Computed values

Calculations on the reaction O(surface) + 2 HF(g) → 2 F(surface) + H2O(g) on rearranged form of bare monoclinic ZrO2(001), after replacing 2.8 O per nm² by 2 F each (1.07 nm² cell) with HSE06//r2SCAN+rVV10 (remark: not checked against measurements) yield a ΔE_r averaged over coverage from 0 to this value of -2.50 eV and an average ΔE of reaction over the coverage range from 0.9 per nm² to the present coverage of -2.40 eV.
With rev-vdW-DF2, we obtain for Al(N(CH3)2)Cl2* → AlCl2* + N(CH3)2* on the Al-terminated NiAl(100) surface an Al-N bond length in the transition state (breaking bond) of 3.21 Å, a magnitude of the imaginary frequency at the transition state in the rigid-slab approximation of 111 cm-1, a q_Bader(ads) at the TS of -1.60 e and a zero-point energy contribution to the forward activation barrier of -0.07 eV.